Simulation summary

DFT (r2SCAN) run on Pb2Ge2STe3 [R3m] finished: electron effective mass = 0.22 electron masses
HISS run on FrRb2TaO4 [I-42m] finished: electron effective mass = 0.46 electron masses
DFT (r2SCAN) run on Y3LuNi4Sb4 [P-43m] finished: electron effective mass = 0.74 electron masses
DFT-PBEsol run on K3NaC4N4 [Fmm2] (remark: doubtful) finished: electron effective mass = 1.63 electron masses
DFT (LDA) run on Sr2PbS3 [P-3m1] finished: electron effective mass = 0.29 electron masses
DFT (r2SCAN) run on InGaBSb3 [Cc] (remark: doubtful) finished: electron effective mass = 0.26 electron masses
DFT-PBEsol run on KIrO2 [P63/mmc] (remark: doubtful: two programs disagree under PBEsol) finished: electron effective mass = 1.16 electron masses
DFT (r2SCAN) run on TlNO3 [R3m] (remark: doubtful: it relaxed to a cell whose proportions differ from the given one's by over 8%) finished: electron effective mass = 1.60 electron masses
DFT (r2SCAN) run on GaAlSSe2 [Cc] finished: electron effective mass = 0.27 electron masses
DFT-PBEsol run on Ga5P4As [I-4] (remark: doubtful) finished: electron effective mass = 0.31 electron masses
DFT (r2SCAN) run on Cd4ZnHgSe6 [P1] finished: electron effective mass = 0.08 electron masses
r²SCAN+D3(BJ)-ATM run on Y3CuO6 [P-1] finished: electron effective mass = 2.05 electron masses
DFT (r2SCAN) run on BaNaAuF6 [C2] (remark: doubtful) finished: electron effective mass = 9.02 electron masses
DFT (r2SCAN) run on RbNaLi2Te2 [P4mm] finished: electron effective mass = 0.28 electron masses
DFT (r2SCAN) run on Ca2Y2AgAuTe6 [Amm2] finished: electron effective mass = 0.63 electron masses
DFT (r2SCAN) run on Ba4Tl3InP4 [Cm] (remark: doubtful) finished: electron effective mass = 1.00 electron masses